Computed values

Zr3NiPt2 (3 1 1) (Cmcm), ISPIN = 1 by r2SCAN => specific surface energy 1.7 J/m²
Al2O (0001) (P-3m1) by r²SCAN+rVV10 => specific surface energy 0.9 J/m²
Sr4AcAsSe4 (1 1 0) (P4/nmm) by r²SCAN+rVV10 => specific surface energy 0.6 J/m²
CuTiRuO6 (1 1 0) (P42nm) by r2SCAN => specific surface energy 0.6 J/m²
Bi2Sc6N3S2 (0001) (P-3m1) by r2SCAN => specific surface energy 0.1 J/m²
Li2Hf6Os5Cu2Sb6 (C2), (100) surface, another cut by r2SCAN (remark: may be polar) => specific surface energy 1.6 J/m²
ZrCo2Al5 (I4/mmm), (001) surface by r2SCAN => specific surface energy 1.8 J/m²
LiBe2BO4 (1 2 3) (I-4) by r2SCAN => specific surface energy 1.4 J/m²
TaMo7Ge4Si12 (1 1 1) (P4/mmm) by r2SCAN => specific surface energy 2.2 J/m²
NaMgAl13Te20 (-1 1 1) (P1) by r²SCAN+rVV10 (remark: may be polar) => specific surface energy 0.4 J/m²
CrB-type HfAl (0 1 1) by r2SCAN => specific surface energy 2.0 J/m²
RbScTe2 (10-11) (R-3m) by r²SCAN+rVV10 => specific surface energy 0.5 J/m²